With rev-vdW-DF2, we obtain for ZnI2 (R-3m, No. 166) a hole mass (harmonic mean over directions) of 0.675 m_e.
With DFT-LDA, we obtain for W2S3Te (Pmc21) (-3.6% uniaxial strain along [100]) a hole mass (harmonic mean over directions) of 1.261 m_e.
With DFT (PBE), we obtain for BaPbHf2O6 (P4/mmm, No. 123) ((001) biaxial strain, ε = -2%) (remark: doubtful) a hole mass (harmonic mean over directions) of 1.461 m_e.
Calculations on Lu2CdS4 thiospinel with DFT-LDA yield a hole mass (harmonic mean over directions) of 0.398 m_e.
Calculations on PbAs2S2Te2 (R-3m, No. 166) with rVV10 yield a hole mass (harmonic mean over directions) of 0.224 m_e, a shear modulus (Hill average) of 23.40 GPa, a Young's modulus (Hill average) of 58.80 GPa, an elastic constant C11 of 91.58 GPa and an elastic constant C12 of 23.69 GPa.
Calculations on Ta3VO10 (Pm, No. 6) ((001) biaxial strain, ε = +0.8%) with DFT (PBE) (remark: doubtful) yield a hole mass (harmonic mean over directions) of 2.596 m_e.
With DFT (PBE), we obtain for montroydite (HgO) (Pnma, No. 62) a hole mass (harmonic mean over directions) of 1.264 m_e.
With PBE+D3(BJ), we obtain for LiBiSbCl (R3m, No. 160) (under 1 GPa pressure) a hole mass (harmonic mean over directions) of 0.179 m_e.